Crystal	Symmetry	System	Theory	Remark	Result
SrCdF4	Cmcm	-	EV93	doubtful	direction-averaged hole mass mh (harmonic mean) 2.806 m0
WMoS3Se	-	sheet, +1% uniaxial strain in its plane, at right angles to a shortest lattice vector	GFN1-xTB (tight binding)	doubtful	direction-averaged hole mass mh (harmonic mean) 1.273 m0
Bi₄STe₅	Cm	sheared by +2.25% between the [010] and [001] axes	rev-vdW-DF2	doubtful: the gap is so narrow that the bands may be inverted	direction-averaged hole mass mh (harmonic mean) 0.123 m0
InK₄BrCl₄	Cm	-	GGA-PBEsol	-	direction-averaged hole mass mh (harmonic mean) 0.875 m0
SnTiZrPb₃O₉	Cm	-0.5% (010) biaxial strain	AM05	-	direction-averaged hole mass mh (harmonic mean) 0.707 m0
Al₄ZnAs₄S	R3m	-1.2% (0001) biaxial strain	MS2	-	direction-averaged hole mass mh (harmonic mean) 0.364 m0
SnMnTl₄F₁₂	R-3m	-0.5% (0001) biaxial strain	r²SCAN	-	direction-averaged hole mass mh (harmonic mean) 2.137 m0; largest local magnetic moment (spin contribution) 2.766 Bohr magnetons; total energy per atom referenced to zero strain 0.184 meV/atom; avg. in-plane stress (+ = tension) -0.150 GPa
PbH₃Br	Cmc2₁	5 GPa	rev-vdW-DF2	-	direction-averaged hole mass mh (harmonic mean) 0.728 m0
chalcopyrite copper aluminium diselenide	-	under biaxial strain of +3% in the (100) plane, other dimensions fixed	MS-B86bl	-	direction-averaged hole mass mh (harmonic mean) 0.456 m0; total energy per atom referenced to zero strain 14.97 meV/atom; avg. in-plane stress (+ = tension) 3.901 GPa
Sr2Ta2O7	Cmc21	-0.75% uniaxial strain along [010]	r²SCAN	doubtful	direction-averaged hole mass mh (harmonic mean) 1.967 m0
C₈H₁₄O₄	P1	2 GPa	HSE06+D3(BJ)	doubtful	direction-averaged hole mass mh (harmonic mean) 2.634 m0
Al₃In₂As₃P₂	Imm2	-	r²SCAN	-	direction-averaged hole mass mh (harmonic mean) 0.256 m0